DFT (r2SCAN) gives Li at the Mn position (next to 12 Ni) in Mn₂FeCo₂Ni₇ (space group P4mm, no. 99) (substituted fraction x = 1/8) a substitution energy of 1.09 eV. vdW-DF2 gives Zn substituting for Si in Co2FeSi (space group Fm-3m) (1 in 8) a substitution energy of 0.01 eV. MS1 predicts that Co at the Cu position in 3R-copper aluminum oxide (substituted fraction x = 1/16) (remark: doubtful: it includes the strain energy of another functional's geometry) has a substitution energy of 0.11 eV. mBEEF gives P at the Se position (next to 4 Hg) in ordered Mg₀.₂₅Hg₀.₇₅Se₀.₅Te₀.₅ (space group Pmm2, no. 25) (substituted fraction x = 1/8) a substitution energy of 1.27 eV. DFT (PBEsol) predicts that Cu substituting for Zn in LiNbO3-type ZnGeO3 (space group R3c) (1 in 8) has a substitution energy of 2.41 eV. r2SCAN+SOC predicts that Al at the Sn position in YRh₂Sn (space group I4/mmm, no. 139) (substituted fraction x = 1/8) has a substitution energy of -0.33 eV. hybrid DFT (HSE06) gives Ga substituting for Al (next to 6 Al, 6 Ni and 2 Pt) in PtNi2Al3 (space group Pmmm) (1 in 12) a substitution energy of 0.64 eV. r2SCAN+rVV10 gives Ga at the Al position (site 2 of 3) in La₂PtPd₃Al₄ (space group P4̄m2, no. 115) (substituted fraction x = 1/16) a substitution energy of 0.05 eV.